Computed values

Compound, System, Theory, Remark, Result
isolated neutral Ne–Mg diatomic system, "lowest-energy state found, ratio of the interatomic potential to the unscreened nuclear repulsion", scalar-relativistic r²SCAN, not checked against measurements, V(r)/[Z₁Z₂e²/(4πε₀r)] at a separation of 2.4 Å 0.000443; V(r)/[Z₁Z₂e²/(4πε₀r)] at a separation of 2.6 Å 0.000311; V(r)/[Z₁Z₂e²/(4πε₀r)] at a separation of 2.8 Å 0.000208; V(r)/[Z₁Z₂e²/(4πε₀r)] at a separation of 3 Å 0.000132; V(r)/[Z₁Z₂e²/(4πε₀r)] at a separation of 3.25 Å 6.84e-05
isolated neutral Ne–Os diatomic system, "lowest-energy state found, ratio of the interatomic potential to the unscreened nuclear repulsion", scalar-relativistic r²SCAN, not checked against measurements, V(r)/[Z₁Z₂e²/(4πε₀r)] at a separation of 0.25 Å 0.166; V(r)/[Z₁Z₂e²/(4πε₀r)] at a separation of 0.3 Å 0.128; V(r)/[Z₁Z₂e²/(4πε₀r)] at a separation of 0.35 Å 0.0991; V(r)/[Z₁Z₂e²/(4πε₀r)] at a separation of 0.4 Å 0.0785; V(r)/[Z₁Z₂e²/(4πε₀r)] at a separation of 0.45 Å 0.0631; V(r)/[Z₁Z₂e²/(4πε₀r)] at a separation of 0.5 Å 0.0510
isolated neutral Ge–Sr diatomic system, "lowest-energy state found, ratio of the interatomic potential to the unscreened nuclear repulsion", scalar-relativistic r²SCAN, not checked against measurements, V(r)/[Z₁Z₂e²/(4πε₀r)] at a separation of 0.3 Å 0.134; V(r)/[Z₁Z₂e²/(4πε₀r)] at a separation of 0.35 Å 0.106; V(r)/[Z₁Z₂e²/(4πε₀r)] at a separation of 0.4 Å 0.0841; V(r)/[Z₁Z₂e²/(4πε₀r)] at a separation of 0.45 Å 0.0674; V(r)/[Z₁Z₂e²/(4πε₀r)] at a separation of 0.5 Å 0.0551; V(r)/[Z₁Z₂e²/(4πε₀r)] at a separation of 0.6 Å 0.0370
isolated neutral O–P diatomic system, "lowest-energy state found, ratio of the interatomic potential to the unscreened nuclear repulsion", scalar-relativistic r²SCAN, not checked against measurements, V(r)/[Z₁Z₂e²/(4πε₀r)] at a separation of 0.1 Å 0.523; V(r)/[Z₁Z₂e²/(4πε₀r)] at a separation of 0.125 Å 0.460; V(r)/[Z₁Z₂e²/(4πε₀r)] at a separation of 0.15 Å 0.408; V(r)/[Z₁Z₂e²/(4πε₀r)] at a separation of 0.2 Å 0.328; V(r)/[Z₁Z₂e²/(4πε₀r)] at a separation of 0.25 Å 0.263; V(r)/[Z₁Z₂e²/(4πε₀r)] at a separation of 0.3 Å 0.209
isolated neutral Ca–Ti diatomic system, "lowest-energy state found, ratio of the interatomic potential to the unscreened nuclear repulsion", scalar-relativistic r²SCAN, not checked against measurements, V(r)/[Z₁Z₂e²/(4πε₀r)] at a separation of 0.2 Å 0.267; V(r)/[Z₁Z₂e²/(4πε₀r)] at a separation of 0.25 Å 0.212; V(r)/[Z₁Z₂e²/(4πε₀r)] at a separation of 0.3 Å 0.167; V(r)/[Z₁Z₂e²/(4πε₀r)] at a separation of 0.35 Å 0.133; V(r)/[Z₁Z₂e²/(4πε₀r)] at a separation of 0.4 Å 0.106; V(r)/[Z₁Z₂e²/(4πε₀r)] at a separation of 0.45 Å 0.0862
isolated neutral Tc–I diatomic system, "lowest-energy state found, ratio of the interatomic potential to the unscreened nuclear repulsion", scalar-relativistic r²SCAN, not checked against measurements, V(r)/[Z₁Z₂e²/(4πε₀r)] at a separation of 0.8 Å 0.0157; V(r)/[Z₁Z₂e²/(4πε₀r)] at a separation of 0.9 Å 0.0112; V(r)/[Z₁Z₂e²/(4πε₀r)] at a separation of 1 Å 0.00814
isolated neutral Fe–Ba diatomic system, "lowest-energy state found, ratio of the interatomic potential to the unscreened nuclear repulsion", scalar-relativistic r²SCAN, not checked against measurements, V(r)/[Z₁Z₂e²/(4πε₀r)] at a separation of 1.3 Å 0.00207; V(r)/[Z₁Z₂e²/(4πε₀r)] at a separation of 1.4 Å 0.00135; V(r)/[Z₁Z₂e²/(4πε₀r)] at a separation of 1.5 Å 0.000852; V(r)/[Z₁Z₂e²/(4πε₀r)] at a separation of 1.6 Å 0.000519; V(r)/[Z₁Z₂e²/(4πε₀r)] at a separation of 1.8 Å 0.000109; V(r)/[Z₁Z₂e²/(4πε₀r)] at a separation of 2 Å -4.48e-05
an isolated pair of neutral Cl and Ba atoms, "lowest electronic state found, the interaction energy over the bare nuclei's repulsion", scalar-relativistic r²SCAN, not checked against measurements, V(r)/[Z₁Z₂e²/(4πε₀r)] at a separation of 0.6 Å 0.0419; V(r)/[Z₁Z₂e²/(4πε₀r)] at a separation of 0.7 Å 0.0295; V(r)/[Z₁Z₂e²/(4πε₀r)] at a separation of 0.8 Å 0.0219; V(r)/[Z₁Z₂e²/(4πε₀r)] at a separation of 0.9 Å 0.0167; V(r)/[Z₁Z₂e²/(4πε₀r)] at a separation of 1 Å 0.0128; V(r)/[Z₁Z₂e²/(4πε₀r)] at a separation of 1.1 Å 0.00971
isolated neutral F–W diatomic system, "lowest-energy state found, ratio of the interatomic potential to the unscreened nuclear repulsion", scalar-relativistic r²SCAN, not checked against measurements, V(r)/[Z₁Z₂e²/(4πε₀r)] at a separation of 0.2 Å 0.217; V(r)/[Z₁Z₂e²/(4πε₀r)] at a separation of 0.25 Å 0.166; V(r)/[Z₁Z₂e²/(4πε₀r)] at a separation of 0.3 Å 0.129; V(r)/[Z₁Z₂e²/(4πε₀r)] at a separation of 0.35 Å 0.0996; V(r)/[Z₁Z₂e²/(4πε₀r)] at a separation of 0.4 Å 0.0783; V(r)/[Z₁Z₂e²/(4πε₀r)] at a separation of 0.45 Å 0.0625
isolated neutral Na–Ag diatomic system, "lowest-energy state found, ratio of the interatomic potential to the unscreened nuclear repulsion", scalar-relativistic r²SCAN, not checked against measurements, V(r)/[Z₁Z₂e²/(4πε₀r)] at a separation of 1.1 Å 0.00854; V(r)/[Z₁Z₂e²/(4πε₀r)] at a separation of 1.2 Å 0.00591; V(r)/[Z₁Z₂e²/(4πε₀r)] at a separation of 1.3 Å 0.00405; V(r)/[Z₁Z₂e²/(4πε₀r)] at a separation of 1.4 Å 0.00275; V(r)/[Z₁Z₂e²/(4πε₀r)] at a separation of 1.5 Å 0.00185; V(r)/[Z₁Z₂e²/(4πε₀r)] at a separation of 1.6 Å 0.00121
an isolated pair of neutral F and Cd atoms, "lowest electronic state found, the interaction energy over the bare nuclei's repulsion", scalar-relativistic r²SCAN, not checked against measurements, V(r)/[Z₁Z₂e²/(4πε₀r)] at a separation of 0.5 Å 0.0696; V(r)/[Z₁Z₂e²/(4πε₀r)] at a separation of 0.6 Å 0.0463; V(r)/[Z₁Z₂e²/(4πε₀r)] at a separation of 0.7 Å 0.0315; V(r)/[Z₁Z₂e²/(4πε₀r)] at a separation of 0.8 Å 0.0218; V(r)/[Z₁Z₂e²/(4πε₀r)] at a separation of 0.9 Å 0.0153; V(r)/[Z₁Z₂e²/(4πε₀r)] at a separation of 1 Å 0.0107
an isolated pair of neutral N and Tc atoms, "lowest electronic state found, the interaction energy over the bare nuclei's repulsion", scalar-relativistic r²SCAN, not checked against measurements, V(r)/[Z₁Z₂e²/(4πε₀r)] at a separation of 0.45 Å 0.0864; V(r)/[Z₁Z₂e²/(4πε₀r)] at a separation of 0.5 Å 0.0713; V(r)/[Z₁Z₂e²/(4πε₀r)] at a separation of 0.6 Å 0.0484
an isolated pair of neutral Ga and Zr atoms, "lowest electronic state found, the interaction energy over the bare nuclei's repulsion", scalar-relativistic r²SCAN, not checked against measurements, V(r)/[Z₁Z₂e²/(4πε₀r)] at a separation of 0.7 Å 0.0231; V(r)/[Z₁Z₂e²/(4πε₀r)] at a separation of 0.8 Å 0.0156; V(r)/[Z₁Z₂e²/(4πε₀r)] at a separation of 0.9 Å 0.0109
isolated neutral Ru–Ba diatomic system, "lowest-energy state found, ratio of the interatomic potential to the unscreened nuclear repulsion", scalar-relativistic r²SCAN, not checked against measurements, V(r)/[Z₁Z₂e²/(4πε₀r)] at a separation of 0.35 Å 0.0893; V(r)/[Z₁Z₂e²/(4πε₀r)] at a separation of 0.4 Å 0.0706; V(r)/[Z₁Z₂e²/(4πε₀r)] at a separation of 0.45 Å 0.0573; V(r)/[Z₁Z₂e²/(4πε₀r)] at a separation of 0.5 Å 0.0472; V(r)/[Z₁Z₂e²/(4πε₀r)] at a separation of 0.6 Å 0.0320; V(r)/[Z₁Z₂e²/(4πε₀r)] at a separation of 0.7 Å 0.0216
isolated neutral Ne–Sc diatomic system, "lowest-energy state found, ratio of the interatomic potential to the unscreened nuclear repulsion", scalar-relativistic r²SCAN, not checked against measurements, V(r)/[Z₁Z₂e²/(4πε₀r)] at a separation of 0.9 Å 0.0208; V(r)/[Z₁Z₂e²/(4πε₀r)] at a separation of 1 Å 0.0157; V(r)/[Z₁Z₂e²/(4πε₀r)] at a separation of 1.1 Å 0.0116; V(r)/[Z₁Z₂e²/(4πε₀r)] at a separation of 1.2 Å 0.00837; V(r)/[Z₁Z₂e²/(4πε₀r)] at a separation of 1.3 Å 0.00586; V(r)/[Z₁Z₂e²/(4πε₀r)] at a separation of 1.4 Å 0.00403
an isolated pair of neutral Na and Ba atoms, "lowest electronic state found, the interaction energy over the bare nuclei's repulsion", scalar-relativistic r²SCAN, not checked against measurements, V(r)/[Z₁Z₂e²/(4πε₀r)] at a separation of 1.1 Å 0.00928; V(r)/[Z₁Z₂e²/(4πε₀r)] at a separation of 1.2 Å 0.00723; V(r)/[Z₁Z₂e²/(4πε₀r)] at a separation of 1.3 Å 0.00571; V(r)/[Z₁Z₂e²/(4πε₀r)] at a separation of 1.4 Å 0.00452; V(r)/[Z₁Z₂e²/(4πε₀r)] at a separation of 1.5 Å 0.00356; V(r)/[Z₁Z₂e²/(4πε₀r)] at a separation of 1.6 Å 0.00277